First-principles data

LuInOSe2 (space group #129)
functional: DFT-HSE06
calculated direct band gap: 1.485 eV